Computed values

compound & space group & case & method & remark & ionization energy [eV] \\
\hline
Ba(N$_3$)$_2$ (barium diazide) & #11 & (001) surface, N termination above N, N and Ba, from the bulk band edges & HSE06 hybrid DFT & - & 6.69 \\
NdP$_3$O$_9$ (neodymium metaphosphate) & #20 & (001) surface, half a plane of O termination above O and PO$_3$, from the bulk band edges & HSE06 hybrid DFT & 4f levels left out & 8.55 \\
TeSe$_2$ & #5 & (201) surface, half a plane of Te termination above Se, from the bulk band edges & r²SCAN+rVV10 & - & 5.08 \\
double perovskite La$_{2}$NiO$_{6}$Ru(001) slab & - & La$_{2}$O$_{2}$-terminated, with 2 O beneath, from the bulk band edges & HSE06 hybrid DFT & - & 3.26 \\
monoclinic ZnNbO3F(100) slab & C2/m & top layer O, then Zn, from the bulk band edges & HSE06 hybrid DFT & - & 8.32 \\
Ge3Te2Se & P3m1 & (10-10) surface, ending in half a plane of GeTe over GeSe, from the bulk band edges & r²SCAN+rVV10 & - & 4.71 \\
La$_3$AgGeS$_7$ & #173 & (11-20) surface, La termination above S, from the bulk band edges & r2SCAN meta-GGA & - & 4.45 \\
half-Heusler TiIrSb & F-43m & (100) surface, ending in Ir over TiSb, from the bulk band edges & HSE06 hybrid DFT & - & 5.06 \\
BaZrF$_6$ (barium fluorozirconate) & #67 & (111) surface, F (out of BaF$_2$) termination above F, BaF (out of BaF$_2$) and Zr, from the bulk band edges & r2SCAN meta-GGA & - & 9.12 \\
KYO$_2$ & #166 & (10-11) surface, half a plane of K termination above O, from the bulk band edges & HSE06 hybrid DFT & - & 4.48 \\
Ba$_3$CoRu$_2$O$_9$ & #63 & (001) surface, half a plane of Co termination above BaO$_3$, from the bulk band edges & r²SCAN+U & - & 4.55 \\
Ba$_6$Mg$_7$F$_{26}$ & #71 & (011) surface, BaF$_2$ termination above F, BaF$_2$ and Mg, from the bulk band edges & r2SCAN meta-GGA & - & 7.43 \\
HgO (mercury monoxide) & #154 & (11-20) surface, HgO$_2$ termination above 2 Hg, from the bulk band edges & r²SCAN+rVV10 & - & 6.43 \\
LiSrBi & #62 & (001) surface, Li termination above Bi, from the bulk band edges & r²SCAN+rVV10 & - & 2.82 \\
Cs$_2$HgO$_2$ & #139 & (110) surface, Cs$_2$HgO$_2$ termination above Cs$_2$HgO$_2$, from the bulk band edges & r²SCAN+rVV10 & - & 3.93 \\
AgInSeS & #9 & (110) surface, S termination above In, S and In, from the bulk band edges & r²SCAN+rVV10 & - & 5.98 \\
C$_{30}$H$_{26}$Cu$_3$N$_4$O$_{10}$ & #2 & (010) surface, H (out of 4 H) termination above half a plane of H, C, C, half a plane of H, C, 3 H (out of 4 H) and C, from the bulk band edges & HSE06 hybrid DFT & - & 4.89 \\
TiSnO4 & Cmmm & (100) surface, ending in O over TiSnO2, from the bulk band edges & r2SCAN meta-GGA & - & 8.47 \\
AgMg$_2$InSe$_4$ & #8 & (001) surface, Ag termination above Se, from the bulk band edges & r²SCAN+rVV10 & - & 4.74 \\
PbIn$_2$S$_4$ & #62 & (101) surface, S termination above InS, S and PbS, from the bulk band edges & r2SCAN meta-GGA & - & 6.58 \\
TbCrTeO6 & P-31c & (10-10) surface, ending in Cr (out of CrTe) over half a plane of O, half a plane of O, Te (out of CrTe) and Tb2O4, from the bulk band edges & r²SCAN+U & 4f levels left out & 5.89 \\
Sc2Te3 & C2/m & (131) surface, ending in Sc2Te3 over Sc2Te3, from the bulk band edges & HSE06 hybrid DFT & - & 4.98 \\
BaNi$_2$V$_2$O$_8$ (barium nickel vanadate) & #148 & (01-12) surface, O termination above Ni, from the bulk band edges & HSE06 hybrid DFT & - & 7.46 \\
SrRh2O4 & Pmmn & (011) surface, ending in half a plane of Rh over 2 O and Sr, from the bulk band edges & r2SCAN meta-GGA & - & 4.57 \\